Simulation summary

At the PBEsol level, Hf2ZrSnO8 in Pmm2 shows a mass density of 8.662 g cm⁻³, a mean nearest-neighbour distance of 2.054 Å, a unit-cell parameter a of 3.565 Å, a b of 3.574 Å, a c of 10.45 Å and a mean distance d_avg of the 4 nearest atoms from the Sn site of 2.057 Å.
According to PBE0@PBE, SiCO4 in P63mc has a theoretical E_g^dir of 8.318 eV.
At the PBEsol level, InGaAl2N4 in Pm ((010) biaxial strain, ε_∥ = +2.4%, ε_⊥ = 0) shows a mean nearest-neighbour distance of 1.957 Å, a d_min(N–first shell) of 1.895 Å and a largest N–ligand distance in the first coordination shell of 2.194 Å.
According to CHGNet 0.3.0 (machine-learned potential), Ti5CN4 in I4/m (+1.6% biaxial strain in the (001) plane, other dimensions held) has a strain energy of 8.785 meV/atom and a mean biaxial stress (tension positive) of 9.024 GPa.
According to LDA, α-manganese monotelluride in P63/mmc (remark: doubtful) has an average DOS within approximately ±0.2 eV of the Fermi level of 0.282 states/eV per atom.
According to PBE, Ba2FeVO6 in Pmm2 (-1.5% isotropic strain within the (100) plane) has a total magnetic moment per atom of 0.4 Bohr magnetons per atom.
According to PET-OMat-S+D3(BJ) (machine-learned potential), YLuAl2O6 in P-3m1 (pressure: 5 GPa) has a mean atomic volume of 11 Å3/atom.
According to r²SCAN, cubic trivanadium silicide (remark: doubtful: it includes the strain energy of another functional's geometry) has an E_form of -0.5 eV atom⁻¹. In experiments on it, the formation enthalpy is -36 kcal/mol (298 K).